* ZrPdZn [Cmcm]: DFT (r2SCAN) bulk modulus B0 142 GPa
* NaCeP4O12 [P21/c]: r2SCAN+U magnetic moment per atom 0.06 Bohr magnetons per atom
* ZrPdAs [Pmmn]: DFT (r2SCAN) color coordinate L* 74, a* (CIELAB colour) 0.00, CIELAB b* (+ yellow, − blue) 1, C* 1
* Sr3YIrO6 [R-3c]: r2SCAN+SOC magnitude of the valence-band spin splitting 0.00 meV, linear-in-k valence-band spin-splitting parameter 0.00 eV Å, SOC-induced conduction-band spin splitting 0.00 meV, coefficient α of the linear-in-k spin splitting in the conduction band 0.00 eV Å
* K2(HF)4(HF2)F [P21/c]: DFT (r2SCAN) 44 component of the elastic stiffness tensor in Voigt notation 9.7 GPa, 55 component of the elastic stiffness tensor in Voigt notation 9.2 GPa, 66 component of the elastic stiffness tensor in Voigt notation 8.8 GPa, 15 component of the elastic stiffness tensor in Voigt notation 0.0 GPa, 25 component of the elastic stiffness tensor in Voigt notation 0.2 GPa, 35 component of the elastic stiffness tensor in Voigt notation -0.4 GPa
* CsSrH2F [P4/mmm]: DFT (r2SCAN) electron density-of-states effective mass 0.47 mₑ, effective density of states at the conduction band edge at 300 K 8e+18 cm⁻³, energy offset of the second conduction band from the first 1.43 eV, valence-band hole effective mass 1.0 mₑ, m*_DOS,h 1.9 mₑ, Nv at 300 K 6.5e+19 cm⁻³
* C6H6Cl2KNO3S [P21/c]: r2SCAN+rVV10 11 component of the elastic stiffness tensor in Voigt notation 41.3 GPa, 12 component of the elastic stiffness tensor in Voigt notation 10.9 GPa, 13 component of the elastic stiffness tensor in Voigt notation 11.3 GPa, 22 component of the elastic stiffness tensor in Voigt notation 21.2 GPa, 23 component of the elastic stiffness tensor in Voigt notation 8.9 GPa, 33 component of the elastic stiffness tensor in Voigt notation 29.5 GPa
* La2HfIn9 [P4/mmm]: DFT (r2SCAN) La 5d electron count per atom (filled states) 2.5, mean energy of the filled lanthanum 5d states measured from the Fermi level -2.19 eV, La 4f electron count per atom (filled states) 0.1, mean energy of the filled lanthanum 4f states measured from the Fermi level -1.14 eV, Hf 5d electron count per atom (filled states) 3.1, mean energy of the filled hafnium 5d states measured from the Fermi level -2.10 eV
* Mg2PtAg [Fm-3m]: DFT (r2SCAN) bulk modulus B0 101 GPa
* PbCo2(HPO3)3 [Cm]: r2SCAN+U Co-projected spin moment magnitude from a calculation with spin-orbit coupling 2.63 μB
* ZrRhCu [Imm2]: DFT (r2SCAN) 450 nm reflectance 49 %, 550 nm reflectance 44 %, 633 nm reflectance 45 %, 650 nm reflectance 46 %
* MgNi6Si6 [P6/mmm]: DFT (r2SCAN) shear modulus 87.6 GPa, Young modulus 226 GPa, Poisson's ratio (μ) 0.29, density 5.84 g/cm^3, B 179 GPa, universal anisotropy index A^U 0.48
* SrIrP [P213]: DFT (r2SCAN) DOS at the Fermi level 0.21 per eV per atom
* C4H11GaN2S2 [P21/c]: r2SCAN+rVV10 bulk modulus B0 21 GPa
* C10H2N4O8Pb3 [C2/c]: r2SCAN+rVV10 electron density-of-states effective mass 3.4 mₑ, effective density of states at the conduction band edge at 300 K 1.6e+20 cm⁻³, energy offset of the second conduction band from the first 0.00 eV, valence-band hole effective mass 6.7 mₑ, m*_DOS,h 8.5 mₑ, Nv at 300 K 6.3e+20 cm⁻³
* K2UPu2Se6 [C2/m]: r2SCAN+rVV10 electron density-of-states effective mass 3.6 mₑ, effective density of states at the conduction band edge at 300 K 1.7e+20 cm⁻³, energy of the next same-spin conduction band above the lowest conduction band 0.04 eV, exchange splitting between the conduction band minima of the two spin channels 1.05 eV, valence-band hole effective mass 1.4 mₑ, m*_DOS,h 2.3 mₑ